Simulation summary

Hf2N (space group P42/mnm, tetragonal) by r²SCAN -> mean Bader effective charge Q_B of Hf 1.01 e, mean Bader effective charge Q_B of N -2.02 e
TiLaAs (space group P4/nmm, tetragonal) by r²SCAN -> max. atomic-sphere spin moment m_s 0.30 μ_B